formula & symmetry & system & theory & remark & result \\
\hline
Ru$_{4}$GeSi & Pmn2$_{1}$ & - & LDA & doubtful: it includes the strain energy of another functional's geometry & formation energy from the elements -0.24 eV/atom \\
Re3N & P-6m2 & (11-20) surface, 8.4 Å film & LDA & - & E$_{vac}$ − E$_{F}$ 5.05 eV \\
Ga4AlP2As3 & I-4m2 & (100) surface, 3.9 Å film & LDA & doubtful: it includes the strain energy of another functional's geometry & γ$_{surf}$ 0.74 J m-2 \\
HfNi2Si2 & I4/mmm & (100) surface, 7.5 Å film & GGA-PBE & - & γ$_{surf}$ 2.22 J m-2 \\
Th$_{4}$O$_{4}$Se$_{3}$S & I4mm & - & r2SCAN+D3(BJ) & - & direction-averaged optical dielectric constant 7.304; directionally averaged long-wavelength refractive index 2.703 \\
WTe$_{2}$ (tungsten ditelluride) & - & 2D slab & GGA-PBEsol & - & a 3.488 Å; thickness excluding van der Waals radii 3.622 Å \\
LiScS2 & P3m1 & neutral S vacancy (site 1 of 6), 36-atom cell & GGA-PBEsol & - & theoretical maximum gap around the Fermi energy 2.043 eV; theoretical E$_{LUMO}$ − E$_{HOMO}$ 0.000 eV \\
Hf2ZrS6 & R-3 & sheet, 2 layers & CHGNet 0.3.0+D3(BJ) (machine-learned potential) & - & energy of cleavage 0.37 J m-2 \\